Computed values

[r2SCAN+rVV10] CsPd5BiS2 [Amm2, orthorhombic]: plasma frequency anisotropy (ω_p,max − ω_p,min) = 4.18 eV
[r2SCAN+rVV10] Lu4GeC2Sb [P-6m2]: plasma frequency anisotropy (ω_p,max − ω_p,min) = 5.36 eV
[r2SCAN+rVV10] Sr3Ni7Si4 [P63/mmc]: plasma frequency anisotropy (ω_p,max − ω_p,min) = 5.87 eV
[GGA-PBEsol] Ca3Pd2H7 [I4/mmm, tetragonal]: plasma frequency anisotropy (ω_p,max − ω_p,min) = 4.81 eV
[r2SCAN+rVV10] NaCu4P2 [R-3m, rhombohedral]: plasma frequency anisotropy (ω_p,max − ω_p,min) = 4.95 eV
[r2SCAN+rVV10] CaTe2Br [Cmcm, orthorhombic]: plasma frequency anisotropy (ω_p,max − ω_p,min) = 7.92 eV
[r2SCAN+rVV10] Li7F [P-3m1, trigonal]: plasma frequency anisotropy (ω_p,max − ω_p,min) = 6.39 eV
[r2SCAN+rVV10] Sr3In3N [Cmcm, orthorhombic]: plasma frequency anisotropy (ω_p,max − ω_p,min) = 5.46 eV